DFT results

r²SCAN predicts that the barium calcium lead selenide Ba$_2$CaPbSe$_4$ (P2/m) (remark: doubtful) has a conduction-band effective mass of 0.46 m0.
r²SCAN gives SrScAgSeTe$_2$ (Cmcm) a theoretical direct band gap of 1.054 eV.
r²SCAN predicts that the (110) surface of Ti6C3N2 (C2/m) (8.7 Å film) has a density of states within about 0.2 eV of the Fermi energy of 0.508 states/eV per atom.
DD-RSH-CAM gives In3AlN4 (Pmn21) a theoretical maximum bandgap in the neighbourhood of the Fermi energy of 1.508 eV and a theoretical HOMO-LUMO energy gap ΔE$_{HL}$ of 1.508 eV.